{"formula": "spinel MgO4Ti2", "case": "uniaxial [111] strain of -1.2%", "xc": "r²SCAN", "DOS near EF (about ±0.4 eV) [states/eV per atom]": 0.585, "E(ε) − E(0) [meV/atom]": 0.941, "uniaxial stress (tension positive) [GPa]": -2.183}
{"formula": "GeIrMnMo", "sg": "No. 216", "xc": "PBEsol", "remark": "doubtful", "ΔHf [eV atom⁻¹]": -0.2}